## melt-quenched amorphous InGaZnO4 (quench rate 3 K/ps), O atom (neighbours Ga at 1.80 Å (which has 4 O), Zn at 1.92 Å (4 O), In at 2.09 Å (6 O)), quenched structure 2, no defects
r2SCAN results
remark: not checked against measurements; a learned potential made the glass
O 1s XPS binding energy shift (initial-state approximation) referenced to the mean of all O sites in the defect-free film: -0.30 eV

## amorphous multicomponent oxide with In, Ga and Zn cations in a mole ratio of 4:2:3, O atom (bonded to 3 In and 1 Ga; 3.74 Å from the defect) at an O vacancy holding one H (charge -1; as H on metal; the missing O was bonded to 2 In and 2 Zn; nearest metals Zn at 1.8 Å, Zn at 1.9 Å, In at 2.1 Å, In at 2.5 Å and Zn at 3.6 Å)
r2SCAN results
remark: not checked against measurements; a learned potential made the glass; it may ionize in a larger cell; metals trap two of the electrons, and in HSE06 such forms are almost never as stable as charge +1; without the cell's charged background, about 0.2 eV higher per unit of positive charge; with the core hole its sign may differ
O 1s XPS binding energy shift (initial-state approximation) referenced to the mean of all O sites in the defect-free film: 0.10 eV
initial-state O 1s core-level binding energy shift relative to the same atom in the defect-free structure: -0.09 eV

## a-In-Zn-O (cation ratio In:Zn = 1:3), O atom (bonded to 1 In and 3 Zn; 2.70 Å from the defect) at interstitial H (charge -1; as H on metal; nearest metals Zn at 1.7 Å, Zn at 1.8 Å, In at 2.7 Å, Zn at 2.7 Å and Zn at 2.9 Å)
r2SCAN results
remark: not checked against measurements; a learned potential made the glass; usually not the lowest form at this charge; without the cell's charged background, about 0.2 eV higher per unit of positive charge; with the core hole its sign may differ
O 1s XPS binding energy shift (initial-state approximation) referenced to the mean of all O sites in the defect-free film: -0.08 eV
initial-state O 1s core-level binding energy shift relative to the same atom in the defect-free structure: -0.20 eV

## Ga2O3 in the amorphous phase, O atom (bonded to 3 Ga; 3.27 Å from the defect) (the lower in shift of 2 such) at interstitial H (charge +1; as a hydroxyl; nearest metals Ga at 2.4 Å, Ga at 2.5 Å, Ga at 2.6 Å, Ga at 2.7 Å and Ga at 3.2 Å)
r2SCAN results
remark: not checked against measurements; a learned potential made the glass; without the cell's charged background, about 0.2 eV higher per unit of positive charge; with the core hole its sign may differ
O 1s XPS binding energy shift (initial-state approximation) referenced to the mean of all O sites in the defect-free film: -0.19 eV
initial-state O 1s core-level binding energy shift relative to the same atom in the defect-free structure: 0.34 eV

## amorphous In-Ga-Zn oxide (In:Ga:Zn = 3:2:1), O atom (bonded to 2 In and 1 Ga; 2.91 Å from the defect) at an O vacancy holding one H (charge +1; as H on metal; the missing O was bonded to 2 In, 1 Ga and 1 Zn; nearest metals Ga at 1.9 Å, Zn at 2.5 Å, In at 2.7 Å, In at 3.1 Å and In at 3.6 Å)
r2SCAN results
remark: not checked against measurements; a learned potential made the glass; without the cell's charged background, about 0.2 eV higher per unit of positive charge; with the core hole its sign may differ
O 1s XPS binding energy shift (initial-state approximation) referenced to the mean of all O sites in the defect-free film: 0.33 eV
initial-state O 1s core-level binding energy shift relative to the same atom in the defect-free structure: -0.02 eV

## amorphous multicomponent oxide with In, Ga and Zn cations in a mole ratio of 5:1:3, O atom (bonded to 3 In and 1 Zn; 3.28 Å from the defect) at an O vacancy (charge 0; the missing O was bonded to 1 Ga and 2 Zn; nearest metals Ga at 1.6 Å, Zn at 1.7 Å, Zn at 1.8 Å, In at 3.0 Å and Ga at 3.4 Å)
r2SCAN results
remark: not checked against measurements; a learned potential made the glass; with the core hole its sign may differ
O 1s XPS binding energy shift (initial-state approximation) referenced to the mean of all O sites in the defect-free film: -0.15 eV
initial-state O 1s core-level binding energy shift relative to the same atom in the defect-free structure: 0.06 eV

## amorphous In-Ga oxide (In:Ga = 1:1), O atom (bonded to 2 In and 1 Ga; 3.86 Å from the defect) at interstitial H (charge -1; as a hydroxyl; nearest metals Ga at 2.3 Å, In at 2.5 Å, In at 2.7 Å, In at 2.7 Å and In at 2.9 Å)
r2SCAN results
remark: not checked against measurements; a learned potential made the glass; metals trap two of the electrons, and in HSE06 such forms are almost never as stable as charge +1; without the cell's charged background, about 0.2 eV higher per unit of positive charge; with the core hole its sign may differ
O 1s XPS binding energy shift (initial-state approximation) referenced to the mean of all O sites in the defect-free film: -0.03 eV
initial-state O 1s core-level binding energy shift relative to the same atom in the defect-free structure: -0.04 eV

## amorphous multicomponent oxide with In, Ga and Zn cations in a mole ratio of 4:1:1, O atom (neighbours Ga at 1.86 Å (which has 4 O), Ga at 1.99 Å (4 O), In at 2.05 Å (4 O); 2.4 Å from the defect) at an O vacancy holding two H (charge 0; as two H on metals; the missing O was bonded to 3 In and 1 Ga; nearest metals In at 2.2 Å, In at 2.2 Å, In at 2.2 Å, Ga at 2.3 Å and In at 3.1 Å)
r2SCAN results
remark: not checked against measurements; a learned potential made the glass; with the core hole its sign may differ
O 1s XPS binding energy shift (initial-state approximation) referenced to the mean of all O sites in the defect-free film: 0.20 eV
initial-state O 1s core-level binding energy shift relative to the same atom in the defect-free structure: -0.54 eV

## amorphous In-Ga-Zn oxide (In:Ga:Zn = 2:1:1), O atom (bonded to 4 In; 2.39 Å from the defect) at an O vacancy holding two H (charge 0; as two H on metals; the missing O was bonded to 1 In, 1 Ga and 1 Zn; nearest metals Zn at 1.5 Å, Ga at 2.0 Å, In at 2.2 Å, Ga at 2.8 Å and Zn at 3.7 Å)
r2SCAN results
remark: not checked against measurements; a learned potential made the glass; with the core hole its sign may differ
O 1s XPS binding energy shift (initial-state approximation) referenced to the mean of all O sites in the defect-free film: -0.48 eV
initial-state O 1s core-level binding energy shift relative to the same atom in the defect-free structure: -0.08 eV

## amorphous multicomponent oxide with In, Ga and Zn cations in a mole ratio of 1:3:2, O atom (bonded to 2 Ga and 1 Zn; 3.79 Å from the defect) at interstitial H (charge -1; as a hydroxyl; nearest metals Zn at 2.4 Å, Zn at 2.5 Å, Zn at 2.8 Å, In at 2.9 Å and Ga at 2.9 Å)
r2SCAN results
remark: not checked against measurements; a learned potential made the glass; metals trap two of the electrons, and in HSE06 such forms are almost never as stable as charge +1; without the cell's charged background, about 0.2 eV higher per unit of positive charge; with the core hole its sign may differ
O 1s XPS binding energy shift (initial-state approximation) referenced to the mean of all O sites in the defect-free film: -0.42 eV
initial-state O 1s core-level binding energy shift relative to the same atom in the defect-free structure: 0.02 eV

## In2O3 in the amorphous phase, O atom (bonded to 3 In; 3.86 Å from the defect) at interstitial H (charge -1; as H on metal; nearest metals In at 1.9 Å, In at 1.9 Å, In at 2.7 Å, In at 2.7 Å and In at 3.4 Å)
r2SCAN results
remark: not checked against measurements; a learned potential made the glass; usually not the lowest form at this charge; includes a lasting rearrangement of the glass; without the cell's charged background, about 0.2 eV higher per unit of positive charge; with the core hole its sign may differ
O 1s XPS binding energy shift (initial-state approximation) referenced to the mean of all O sites in the defect-free film: -0.72 eV
initial-state O 1s core-level binding energy shift relative to the same atom in the defect-free structure: 0.03 eV

## amorphous multicomponent oxide with In, Ga and Zn cations in a mole ratio of 1:3:6, O atom (bonded to 1 Ga and 3 Zn; 2.78 Å from the defect) at an O vacancy holding two H (charge 0; as two H on metals; the missing O was bonded to 1 In, 1 Ga and 1 Zn; nearest metals Ga at 2.2 Å, Zn at 2.2 Å, In at 2.3 Å, Zn at 3.3 Å and Zn at 3.5 Å)
r2SCAN results
remark: not checked against measurements; a learned potential made the glass; with the core hole its sign may differ
O 1s XPS binding energy shift (initial-state approximation) referenced to the mean of all O sites in the defect-free film: 0.13 eV
initial-state O 1s core-level binding energy shift relative to the same atom in the defect-free structure: -0.23 eV